According to PBEsol, Co₃Ag₂Ni₃ (P3m1, no. 156) has a density of states within about 0.2 eV of the Fermi level of 1.063 states/eV per atom, a spin polarisation near the Fermi level of -68.18 %, a shear modulus (Hill average) of 66.52 GPa, a Young's modulus (Hill average) of 178.5 GPa, an elastic constant C11 of 320.3 GPa and an elastic constant C12 of 159.4 GPa.

According to SCAN, Zr₂SiPTe₂ (P4̄m2, no. 115) has a density of states within about 0.2 eV of the Fermi level of 0.232 states/eV per atom.

At the r2SCAN level, V6Al2C (Immm) shows a density of states within about 0.2 eV of the Fermi level of 0.578 states/eV per atom, a shear modulus (Hill average) of 85.23 GPa, a Young's modulus (Hill average) of 223.0 GPa, a Poisson's ratio (Hill average) of 0.308, a longitudinal speed of sound in a polycrystal of 7.609 km/s and a transverse speed of sound in a polycrystal of 4.004 km/s.

At the r2SCAN-L level, LaAuGa₆ (P4/mmm, no. 123) ((100) biaxial strain, ε = +1%) shows a density of states within about 0.2 eV of the Fermi level of 0.275 states/eV per atom, an energy relative to the unstrained cell of -0.969 meV/atom and a mean in-plane stress, positive in tension of 0.882 GPa.

According to PBEsol, Ti₃Pd₅ (P4/mmm, no. 123) ((110) biaxial strain, ε = -0.8%) has a density of states within about 0.2 eV of the Fermi level of 0.645 states/eV per atom, an energy relative to the unstrained cell of 2.101 meV/atom and a mean in-plane stress, positive in tension of -2.934 GPa.

At the TM level, WP₄ (C2/c, no. 15) shows a density of states within about 0.2 eV of the Fermi level of 0.099 states/eV per atom.

At the r2SCAN level, SrAu₂ (Fd3̄m, no. 227) shows a density of states within about 0.2 eV of the Fermi level of 0.624 states/eV per atom, a Drude plasma energy (mean over directions) of 4.224 eV and a resistivity times mean free path, ρλ (mean over directions) of 16.82 10⁻¹⁶ Ω m².

At the vdW-DF2 level, Sc4B2SbTe (P-6m2) (on the lattice of Sc4C2SbTe) shows a density of states within about 0.2 eV of the Fermi level of 0.952 states/eV per atom.

At the PBEsol level, BaSrCu₂P₂ (P3̄m1, no. 164) shows a density of states within about 0.2 eV of the Fermi level of 0.216 states/eV per atom, a shear modulus (Hill average) of 44.21 GPa, a Young's modulus (Hill average) of 109.8 GPa, an elastic constant C11 of 142.8 GPa, an elastic constant C12 of 34.92 GPa and an elastic constant C13 of 45.66 GPa.

According to HSE06, TiB₃ (C2/m, no. 12) has a density of states within about 0.2 eV of the Fermi level of 0.153 states/eV per atom.

According to r2SCAN, ZrIr₂Zn (P4/mmm, no. 123) ((110) biaxial strain, ε = +1.5%) has a density of states within about 0.2 eV of the Fermi level of 0.226 states/eV per atom, a mean Fermi velocity of 5.964 10⁵ m/s, an energy relative to the unstrained cell of 8.721 meV/atom and a mean in-plane stress, positive in tension of 5.976 GPa.

According to vdW-DF3-opt1, C49 HfSi2 (Cmcm) (at 4 GPa) has a density of states within about 0.2 eV of the Fermi level of 0.227 states/eV per atom.

According to PBEsol, Heusler YPd₂Sn has a density of states within about 0.2 eV of the Fermi level of 0.515 states/eV per atom, a mean Fermi velocity of 5.133 10⁵ m/s, a Drude plasma energy (mean over directions) of 4.404 eV and a resistivity times mean free path, ρλ (mean over directions) of 14.35 10⁻¹⁶ Ω m².

According to TM, B33 NiTi (Cmcm, no. 63) has a density of states within about 0.2 eV of the Fermi level of 0.647 states/eV per atom and a mean Fermi velocity of 2.202 10⁵ m/s.

According to r2SCAN+rVV10, Ir₄Ni (R3̄m, no. 166) ((0001) biaxial strain, ε = -2%) has a density of states within about 0.2 eV of the Fermi level of 1.072 states/eV per atom, an energy relative to the unstrained cell of 28.55 meV/atom and a mean in-plane stress, positive in tension of -17.77 GPa.

At the GAM level, Cu₂As (Fm3̄m, no. 225) (at the lattice parameters of Rh₂As) shows a density of states within about 0.2 eV of the Fermi level of 0.400 states/eV per atom, a mean Fermi velocity of 7.841 10⁵ m/s, a Drude plasma energy (mean over directions) of 6.587 eV and a resistivity times mean free path, ρλ (mean over directions) of 9.315 10⁻¹⁶ Ω m².